At the r2SCAN+rVV10 level, Hf3Cu2Zn3 (space group P-62m) shows a density of states within about 0.4 eV of the Fermi level of 0.728 states/eV per atom.
At the OFR2 level, a gallium-on-tin substitution (Ga_Sn) in ScPt2Sn (space group P63/mmc) (1 in 8) shows a density of states within about 0.4 eV of the Fermi level of 0.440 states/eV per atom.
At the v2-sregTM level, Cd4HgO5 (space group C2/m) shows a density of states within about 0.4 eV of the Fermi level of 0.338 states/eV per atom.
According to DFT (PBEsol), CaIrO3 (space group Pnma) has a density of states within about 0.4 eV of the Fermi level of 0.580 states/eV per atom.
At the r2SCAN meta-GGA level, Mg7YZn5 (space group Cm) shows a density of states within about 0.4 eV of the Fermi level of 0.299 states/eV per atom.
According to SOGGA, UCrC2 (space group Pnma) has a density of states within about 0.4 eV of the Fermi level of 1.017 states/eV per atom.
According to WC, a neutral carbon-on-nitrogen antisite defect (C_N) in Zr2Nb2CN (space group P4mm) (24-atom cell) has a density of states within about 0.4 eV of the Fermi level of 0.720 states/eV per atom.
According to optB88-vdW, CaAg3Ga2 (space group P6/mmm) has a density of states within about 0.4 eV of the Fermi level of 0.407 states/eV per atom.
According to r2SCAN+SOC, Zr2PtSi2 (space group Immm) has a density of states within about 0.4 eV of the Fermi level of 0.508 states/eV per atom.
According to HLE17, Pt2ZnSi (space group P21/m) has a density of states within about 0.4 eV of the Fermi level of 0.332 states/eV per atom.
According to HSE06 hybrid DFT, ZrTiNb2Mn8 (space group P3m1) (remark: doubtful: the cell isn't fully relaxed) has a density of states within about 0.4 eV of the Fermi level of 0.760 states/eV per atom.
According to r2SCAN+D3(BJ)-ATM, NbSi4C5 (space group I-4m2) has a density of states within about 0.4 eV of the Fermi level of 0.289 states/eV per atom.
At the DFT (PBEsol) level, In6Sn7 (space group R-3m) shows a density of states within about 0.4 eV of the Fermi level of 0.498 states/eV per atom.
At the DFT (PBEsol) level, a neutral vanadium-on-tantalum antisite defect (site 1 of 3) in Ta3V4Sn (space group P4/mmm) (32-atom cell) shows a density of states within about 0.4 eV of the Fermi level of 1.158 states/eV per atom.
According to r2SCAN meta-GGA, Ba2Pd4GaSb3 (space group P-4m2) has a density of states within about 0.4 eV of the Fermi level of 0.520 states/eV per atom.
According to HSE06 hybrid DFT, a neutral Pd vacancy (next to 8 Pd and 4 Ti) in ScTiPd6 (space group P4/mmm) (32-atom cell) (remark: doubtful) has a density of states within about 0.4 eV of the Fermi level of 0.247 states/eV per atom.
According to r2SCAN meta-GGA, a palladium-on-nickel substitution (Pd_Ni) in CaYNi4Si4 (space group Cmmm) (1 in 12) has a density of states within about 0.4 eV of the Fermi level of 0.588 states/eV per atom.
At the r2SCAN meta-GGA level, a neutral rhodium monovacancy (v_Rh) in V6RhCo (space group Pm-3) (32-atom cell) shows a density of states within about 0.4 eV of the Fermi level of 1.043 states/eV per atom.
At the HSE06 hybrid DFT level, a neutral selenium-on-carbon antisite defect (Se_C) in Hf4AlC2Se (space group P-6m2) (32-atom cell) shows a density of states within about 0.4 eV of the Fermi level of 0.219 states/eV per atom.
According to DFT (PBEsol), a neutral hydrogen interstitial defect (H_i) in IrNi2Ge (space group P4/mmm) (32-atom cell) has a density of states within about 0.4 eV of the Fermi level of 0.803 states/eV per atom.
According to r2SCAN meta-GGA, a neutral tin monovacancy (V_Sn) in Ag4Sn3Se8 (space group R-3m) (30-atom cell) has a density of states within about 0.4 eV of the Fermi level of 0.334 states/eV per atom.
At the vdW-DF3-opt1 level, IrRh6Pd (space group P4/mmm) shows a density of states within about 0.4 eV of the Fermi level of 1.331 states/eV per atom.
According to r2SCAN+SOC, Sn4S3Se2Te3 (space group P3m1) has a density of states within about 0.4 eV of the Fermi level of 0.222 states/eV per atom.
According to r2SCAN+SOC, a gallium-on-boron substitution (Ga_B) (site 1 of 3) in YB4 (space group P4/mbm) (1 in 32) has a density of states within about 0.4 eV of the Fermi level of 0.120 states/eV per atom.
According to HSE03, a copper-on-silicon substitution (Cu_Si) (10-fold site) in Ta5Si3 (space group Fmmm) (1 in 12) has a density of states within about 0.4 eV of the Fermi level of 0.245 states/eV per atom.
At the vdW-DF2 level, a neutral Al vacancy (4-fold site) in ZnAl5S8 (space group I-4m2) (28-atom cell) shows a density of states within about 0.4 eV of the Fermi level of 0.212 states/eV per atom.
According to r2SCAN meta-GGA, Y8BTe4S3 (space group R-3m) has a density of states within about 0.4 eV of the Fermi level of 0.317 states/eV per atom.
According to r2SCAN+SOC, a platinum-on-palladium substitution (Pt_Pd) in SrPdIn (space group Pnma) (1 in 8) has a density of states within about 0.4 eV of the Fermi level of 0.501 states/eV per atom.
At the HSE06 hybrid DFT level, Ge substituting for Al in Sc2AlSi2 (space group P4/mbm) (1 in 6) shows a density of states within about 0.4 eV of the Fermi level of 0.325 states/eV per atom.
According to r2SCAN meta-GGA, a tin-on-indium substitution (Sn_In) (site 1 of 4) in Mg2In9Ga (space group P4/mmm) (5.56% Sn) has a density of states within about 0.4 eV of the Fermi level of 0.406 states/eV per atom.
According to HSE06 hybrid DFT, Ta2Nb3Te4 (space group Cm) has a density of states within about 0.4 eV of the Fermi level of 0.438 states/eV per atom.
According to HSE06 hybrid DFT, a neutral hydrogen interstitial defect (H_i) in Ti3CuZn2 (space group P4/mmm) (24-atom cell) has a density of states within about 0.4 eV of the Fermi level of 0.719 states/eV per atom.